{"formula": "ordered YAgTe0.5S0.5Se", "sg": "Cm", "xc": "r2SCAN+SOC", "hole eff. mass (directional harmonic avg.) [m_0]": 0.420, "excess enthalpy over a mechanical mixture of Cmm2 YAgSSe and Cmm2 YAgTeSe [meV atom⁻¹]": 7.163}
{"formula": "Li4BaP2", "sg": "R-3m", "xc": "r2SCAN", "hole eff. mass (directional harmonic avg.) [m_0]": 0.529}
{"formula": "IrScMgGe", "sg": "F-43m", "xc": "r2SCAN", "hole eff. mass (directional harmonic avg.) [m_0]": 0.373}
{"formula": "Cd2ZnS2Te", "sg": "Imm2", "xc": "r2SCAN", "remark": "doubtful", "hole eff. mass (directional harmonic avg.) [m_0]": 0.298}
{"formula": "ordered Hg0.25Zn0.75Se0.25Te0.75", "sg": "Amm2", "xc": "r2SCAN+D4", "hole eff. mass (directional harmonic avg.) [m_0]": 0.176}
{"formula": "SnAg2MgS4", "sg": "I-4", "xc": "PBEsol", "hole eff. mass (directional harmonic avg.) [m_0]": 0.368, "Voigt–Reuss–Hill shear modulus [GPa]": 15.36, "Young's modulus (Voigt–Reuss–Hill average) [GPa]": 42.50, "C11 [GPa]": 72.40, "C12 [GPa]": 55.44}
{"formula": "IrTaSi", "sg": "F-43m", "xc": "mBJ", "hole eff. mass (directional harmonic avg.) [m_0]": 0.698}
{"formula": "ordered Sc0.5In0.5N", "sg": "Pmmm", "xc": "PBEsol", "remark": "doubtful: two programs disagree under PBEsol", "hole eff. mass (directional harmonic avg.) [m_0]": 0.451}